First-principles data

We ran r2SCAN on BaSrYNbO6 (space group I-4) (remark: doubtful: two programs disagree under PBEsol) and found that its hole mass (harmonic mean over directions) is 3.105 m_e.
When BaSrMgS2I2 (space group Cmcm, orthorhombic) is calculated with PBEsol (remark: doubtful), the hole mass (harmonic mean over directions) is 0.787 m_e.
When V2MoO8 (space group Cmm2, orthorhombic) (+0.75% uniaxial strain along [100]) is calculated with r2SCAN, the hole mass (harmonic mean over directions) is 1.929 m_e, the energy relative to the unstrained cell is 0.586 meV/atom and the uniaxial stress, positive in tension is 1.780 GPa.
When NiC2O4 (space group P21/c) is calculated with PBEsol (remark: doubtful), the hole mass (harmonic mean over directions) is 1.957 m_e.
When CS2 (space group P42/mnm, tetragonal) (at 2 GPa) is calculated with mBJ (remark: doubtful), the hole mass (harmonic mean over directions) is 0.895 m_e.
When Cs2AuH5 (space group I4mm, tetragonal) (-3% biaxial strain in the (001) plane) is calculated with PBEsol+D4, the hole mass (harmonic mean over directions) is 1.118 m_e, the energy relative to the unstrained cell is 2.035 meV/atom and the mean in-plane stress, positive in tension is -0.516 GPa.
When ordered K2LiAl0.5Ga0.5P2 (space group I222, orthorhombic) (-0.75% biaxial strain in the (001) plane) is calculated with r2SCAN (remark: doubtful), the hole mass (harmonic mean over directions) is 2.063 m_e.
We ran PBEsol on CsHgCoH6 (space group P312, trigonal) (at 3 GPa) (remark: doubtful) and found that its hole mass (harmonic mean over directions) is 6.024 m_e.
When C8H12S4 (space group P-1, triclinic) is calculated with LDA (remark: doubtful), the hole mass (harmonic mean over directions) is 2.045 m_e.
We ran PBEsol on ordered Mg0.8Zn0.2S0.8Se0.2 (space group R3m, rhombohedral) and found that its hole mass (harmonic mean over directions) is 0.426 m_e.
We ran r2SCAN+D3(BJ) on C3H4I2O2 (space group P21/c, monoclinic) (at 0.5 GPa) and found that its hole mass (harmonic mean over directions) is 1.960 m_e.
When Ca2LaAgSe4 (space group Cmmm, orthorhombic) is calculated with PBEsol (remark: doubtful), the hole mass (harmonic mean over directions) is 0.517 m_e.
When KPH (space group P1, triclinic) (-1.5% uniaxial strain along [100]) is calculated with r2SCAN (remark: doubtful: this method may have relaxed the cell to another structure than the given one), the hole mass (harmonic mean over directions) is 2.009 m_e, the energy relative to the unstrained cell is 0.374 meV/atom and the uniaxial stress, positive in tension is -0.271 GPa.
When Cd3Zn3S2Se4 (space group Pm, monoclinic) is calculated with r2SCAN, the hole mass (harmonic mean over directions) is 0.344 m_e.
We ran rev-vdW-DF2 on 4H-SnS2 (space group P63mc, hexagonal) and found that its hole mass (harmonic mean over directions) is 1.061 m_e.
We ran r2SCAN on SrSbVO5 (space group P-1) (-3% biaxial strain in the (100) plane, other dimensions held) and found that its hole mass (harmonic mean over directions) is 1.466 m_e, its energy relative to the unstrained cell is 7.828 meV/atom and its mean in-plane stress, positive in tension is -2.629 GPa.
We ran mBEEF on Ca2BiNbO6 (space group C2/m, monoclinic) (-3% uniaxial strain along [010]) and found that its hole mass (harmonic mean over directions) is 0.517 m_e.
When ordered MgTe0.375Se0.625 (space group Cm, monoclinic) is calculated with LDA, the hole mass (harmonic mean over directions) is 0.427 m_e.
We ran GLLB-SC on Xe (space group P63/mmc, hexagonal) (at 2 GPa) and found that its hole mass (harmonic mean over directions) is 1.201 m_e.
When HfPt2S6 (space group C2/m, monoclinic) is calculated with vdW-DF-cx, the hole mass (harmonic mean over directions) is 0.769 m_e.
We ran GLLB-SC on ordered In0.75Ga0.25P (space group Amm2, orthorhombic) (+2.25% biaxial strain in the (001) plane) and found that its hole mass (harmonic mean over directions) is 0.193 m_e.
When TlAsP2Se6 (space group P21) is calculated with PBEsol, the hole mass (harmonic mean over directions) is 0.843 m_e.
We ran PBEsol on YGeTaO6 (space group P312) (-3% biaxial strain in the (0001) plane) and found that its hole mass (harmonic mean over directions) is 1.958 m_e, its median energy of the optical transitions is 8.760 eV, its energy relative to the unstrained cell is 24.83 meV/atom and its mean in-plane stress, positive in tension is -10.86 GPa.
When K4HgP2 (space group R-3m) (+0.5% biaxial strain in the (11-20) plane) is calculated with PBEsol (remark: doubtful), the hole mass (harmonic mean over directions) is 2.257 m_e.